Computed values

Crystal	System	Functional	Remark	min. Hf-F bond distance [angstrom]	Hf-F bond length (max) [angstrom]	d_Hf-O [angstrom]	Shortest Hf–N bond length to the adsorbate [angstrom]	Longest surface–adsorbate Hf–N bond [angstrom]
fluorinated monoclinic HfO2(-111), with 18.3 F per nm²	surface Hf atom (bonded to 4 F and O, and to 2 N of the adsorbate; 0.4 Å above the adsorbate-free surface's top heavy atom) beside intact adsorbed Ta(NMe2)5, coverage 0.76 per nm²	r²SCAN+rVV10	the surface is metastable, as it has a lower form; a bond of the surface opens	1.91	2.16	2.12	2.28	2.36